Formula  Case  Functional  Remark  Result
Si at the Σ11 (113)[1-10] symmetric tilt grain boundary in fcc Al  substituting for Al, 7.56 solute atoms per nm²  LAK + Landauer transport  the same calculation in r2SCAN missed its lab check on pure metals' clean boundaries; may not be converged  solute contribution to the specific grain boundary resistance 0.052 fΩ m²; RA 0.413 fΩ m²; mean electron reflectivity 36.8 %; specific Landauer conductance (per unit area) 0.8910 ×10¹⁵ S/m²
W at the Σ5 (310)[001] symmetric tilt boundary in body-centred cubic Mo  sitting substitutionally on Mo positions, solute excess counted as 3.19 solute atoms per nm²  LAK + Landauer transport  the same calculation in r2SCAN missed its lab check on pure metals' clean boundaries; the solute hardly binds there; the solute's site lies off the boundary plane; may not be converged  solute contribution to the specific grain boundary resistance 0.023 fΩ m²; RA 0.726 fΩ m²; mean electron reflectivity 46.2 %; specific Landauer conductance (per unit area) 0.6369 ×10¹⁵ S/m²
C at the symmetric tilt GB in hcp Ru with boundary plane (10-11) and tilt axis [1-210]  interstitially segregated, 2.53 solute atoms per square nanometre  PBEsol + Landauer transport  the same calculation in r2SCAN missed its lab check on pure metals' clean boundaries; may not be converged  solute contribution to the specific grain boundary resistance 0.178 fΩ m²; RA 0.462 fΩ m²; mean electron reflectivity 42.7 %; specific Landauer conductance (per unit area) 0.9254 ×10¹⁵ S/m²
O at an interstitial site of the asymmetric 104° (2 -3 5)/(-1 0 -1) grain boundary in NiSi with the MnP structure  number 80 of 156 candidate sites, most stable first, ranked by a machine-learned force field, solute areal density 0.79 nm⁻²  LAK + Landauer transport  the same calculation in r2SCAN missed its lab check on pure metals' clean boundaries; may depend on the cell's size; may not be converged  solute contribution to the specific grain boundary resistance 0.19 fΩ m²; RA 2.20 fΩ m²; average probability that an electron coming from the (2 -3 5) grain is reflected 55.2 %; average probability that an electron coming from the (-1 0 -1) grain is reflected 58.3 %; specific Landauer conductance (per unit area) 0.2575 ×10¹⁵ S/m²
Sc at the Σ11 (113)[1-10] symmetric tilt grain boundary in fcc Cu  substituting for Cu, 4.72 solute atoms per nm²  LAK + Landauer transport  the same calculation in r2SCAN missed its lab check on pure metals' clean boundaries; may not be converged  solute contribution to the specific grain boundary resistance 0.456 fΩ m²; RA 0.523 fΩ m²; mean electron reflectivity 37.2 %; specific Landauer conductance (per unit area) 0.7107 ×10¹⁵ S/m²
Cl substituting for Si at the (011) twin boundary in C54 TiSi2  0.88 solute atoms per nm², with a the shortest axis and c the longest  LAK + Landauer transport  the same calculation in r2SCAN missed its lab check on pure metals' clean boundaries; may not be converged  solute contribution to the specific grain boundary resistance 0.178 fΩ m²; RA 0.988 fΩ m²; mean electron reflectivity 37.8 %; specific Landauer conductance (per unit area) 0.3828 ×10¹⁵ S/m²
Ta segregated at the fcc Rh Σ5 (210)[001] symmetric tilt GB  sitting substitutionally on Rh positions, solute excess counted as 6.19 solute atoms per nm²  LAK + Landauer transport  the same calculation in r2SCAN missed its lab check on pure metals' clean boundaries; may not be converged  solute contribution to the specific grain boundary resistance 0.556 fΩ m²; RA 0.858 fΩ m²; mean electron reflectivity 67.1 %; specific Landauer conductance (per unit area) 0.7818 ×10¹⁵ S/m²
Sc at the Σ11 (113) symmetric tilt boundary about [1-10] in fcc Ir  sitting substitutionally on Ir positions, solute excess counted as 8.16 solute atoms per nm²  LAK + Landauer transport  the same calculation in r2SCAN missed its lab check on pure metals' clean boundaries; may not be converged  solute contribution to the specific grain boundary resistance 1.11 fΩ m²; RA 1.41 fΩ m²; mean electron reflectivity 73.8 %; specific Landauer conductance (per unit area) 0.5245 ×10¹⁵ S/m²
H in an interstitial site of the Σ3 (111)[1-10] symmetric tilt boundary of CsCl-type RuAl  6.49 solutes per nm² of boundary  PBEsol + Landauer transport  the same calculation in r2SCAN missed its lab check on pure metals' clean boundaries; may not be converged  solute contribution to the specific grain boundary resistance 0.27 fΩ m²; RA 1.76 fΩ m²; mean electron reflectivity 71.0 %; specific Landauer conductance (per unit area) 0.4023 ×10¹⁵ S/m²
P on the Ni site at the Σ3 (111)[1-10] symmetric tilt grain boundary of CsCl-type NiAl  3.52 solutes per nm² of boundary  LAK + Landauer transport  the same calculation in r2SCAN missed its lab check on pure metals' clean boundaries; may not be converged  solute contribution to the specific grain boundary resistance 0.494 fΩ m²; RA 1.21 fΩ m²; mean electron reflectivity 56.7 %; specific Landauer conductance (per unit area) 0.4677 ×10¹⁵ S/m²
Si substituting for Sc at the Σ3 (112)[1-10] symmetric tilt grain boundary in L12 Al3Sc  1.22 solutes per nm² of boundary  r2SCAN + Landauer transport  this method missed its lab check on pure metals' clean boundaries; may not be converged  solute contribution to the specific grain boundary resistance -0.020 fΩ m²; RA 1.76 fΩ m²; mean electron reflectivity 49.7 %; specific Landauer conductance (per unit area) 0.2825 ×10¹⁵ S/m²
O interstitial at the 61.9° Σ17 (1 -5 5)/(-7 -1 1) asymmetric GB of CaF2-type CoSi2  number 70 of 77 candidate sites, most stable first, ranked by a machine-learned force field, solute areal density 0.99 nm⁻²  LAK + Landauer transport  the same calculation in r2SCAN missed its lab check on pure metals' clean boundaries; may depend on the cell's size; may not be converged  solute contribution to the specific grain boundary resistance 0.25 fΩ m²; RA 3.34 fΩ m²; average probability that an electron coming from the (1 -5 5) grain is reflected 72.7 %; average probability that an electron coming from the (-7 -1 1) grain is reflected 72.3 %; specific Landauer conductance (per unit area) 0.2172 ×10¹⁵ S/m²